First-principles data

- V-Cu compound V<sub>3</sub>Cu (Cmmm): DFT (r2SCAN) lowest optical phonon at the zone centre (negative if imaginary) 97.08 cm⁻¹
- CaAsPN<sub>4</sub> (Cc): DD-RSH-CAM calculated band gap 5.4 eV
- Ba-Sr-Zn compound Ba<sub>2</sub>SrZn<sub>2</sub> (P-3m1): r2SCAN+D4 energy of formation -0.1 eV per atom
- Y<sub>2</sub>AgGe (yttrium silver germanide) (Amm2): MS-PBEl density of states within about 0.2 eV of the Fermi level 0.651 states/eV per atom, mean Fermi velocity 2.898 10⁵ m/s
- CdSnP<sub>2</sub> chalcopyrite: DFT (r2SCAN) volume 26 Å³ per atom
- ordered YOBr<sub>0.5</sub>I<sub>0.5</sub> (P4mm), +2.25% shear strain between [110] and [001]: HSE06+D3 calculated band gap 4.5 eV
- Cs<sub>2</sub>PoBr<sub>2</sub>Cl<sub>4</sub> (I4/mmm): HISS (remark: doubtful: it includes the strain energy of another functional's geometry) energy of mixing from Cs2PoBr6 and Cs2PoCl6 in the Fm-3m structure 2.422 meV/atom
- ZrTa2N (P4/nmm): hybrid DFT (HSE06) (remark: doubtful: it includes the strain energy of another functional's geometry) energy of formation -0.9 eV per atom